[r2SCAN] BaMn3CuAs3 (Cmmm, orthorhombic): density ρ = 5.89 g/cm3, signed distance to the hull of all other phases (positive above) = 47 meV per atom, atomization energy per atom = 3.71 eV per atom
[r2SCAN+rVV10] IrTeCl (Pmmn, orthorhombic): magnetic moment = 0.00 μB/atom
[r2SCAN+rVV10] Tl2TeCl6 (Fm-3m): ΔEf = -1.03 eV per atom
[r2SCAN+U+rVV10] KFeF4 (Pnma, orthorhombic): maximum on-site magnetic moment = 4.02 μ_B, saturation magnetic polarisation Js = 0.00 T, energetic preference for ferromagnetism over the lowest-lying alternative ordering = -86 meV per magnetic atom
[r2SCAN] Cs4Ag2Te3 (C2/c, monoclinic): magnetic moment = 0.00 μB/atom
[r2SCAN+U] Ag3Ni2F7 (Amm2): volume = 13.2 Å³/atom
[diffusion Monte Carlo on cohesion (with LDA's fixed nodes, against r2SCAN+rVV10)] paratellurite (TeO2): cohesive energy correction ΔE_coh from diffusion quantum Monte Carlo = -0.33 eV per atom
[PBE0] AcHCl2 (P63/mmc, hexagonal): electronic band gap at the PBE0 level = 6.57 eV
[PBE] K3BAs2 (C2/c, monoclinic): volume = 32.0 Å³/atom
[r2SCAN] Zr5CuP3 (Amm2): ΔEf = -1.06 eV per atom
[PBEsol] BaCdAu2(CN)6 (P1, triclinic): density ρ = 4.19 g/cm3
[r2SCAN] TaVN2 (P-6m2, hexagonal): magnetic moment = 0.00 μB/atom
[PBE] CrGa2 (P6/mmm, hexagonal): magnetic moment = 0.00 μB/atom
[r2SCAN] RbLiFe2O4 (Pma2, orthorhombic): energy of the lowest non-altermagnetic order relative to the lowest altermagnetic order = 47.6 meV per magnetic atom, average altermagnetic (AM) splitting of opposite-spin bands = 0.015 eV, max. AM spin splitting = 0.08 eV
[r2SCAN] Si(BO3)Cl (P-1, triclinic): E_exfol = 4.2 meV/Å^2
[HSE06] K2Pt3Se4 (Fmmm, orthorhombic): calculated direct band gap = 1.87 eV